AlGaInP3 (space group P3m1); WC; hole mass (harmonic mean over directions) 0.233 m_e
AlBiLa2O6 (space group P-6m2), cell parameters taken from La2YAlO6; optB88-vdW; hole mass (harmonic mean over directions) 0.893 m_e
K2TaSbO6 (space group P4/mmm); DFT (LDA) (remark: doubtful: the gap is so narrow that the bands may be inverted); hole mass (harmonic mean over directions) 1.264 m_e
AlCl3 (space group C2/m); PBE+D3; hole mass (harmonic mean over directions) 1.583 m_e
InSbSeTe2, isolated sheet, +6% equibiaxial in-plane strain; DFT-PBE; hole mass (harmonic mean over directions) 0.669 m_e; energy relative to the unstrained cell 46.75 meV/atom; mean in-plane stress, positive in tension 3.557 N/m
Al4GaAs5 (space group R3m); DFT-PBEsol; hole mass (harmonic mean over directions) 0.195 m_e; shear modulus (Hill average) 40.21 GPa; Young's modulus (Hill average) 101.6 GPa; Poisson's ratio (Hill average) 0.264; Vickers hardness (empirical estimate) 6.071 GPa
TiPt2S2Se4, sheet, +1% uniaxial strain along a shortest lattice vector; DFT (LDA); hole mass (harmonic mean over directions) 0.321 m_e
TiSiC2 (space group P3m1), (0001) biaxial strain, ε∥ = +3%, ε⊥ = 0; DFT (LDA) (remark: doubtful); hole mass (harmonic mean over directions) 1.449 m_e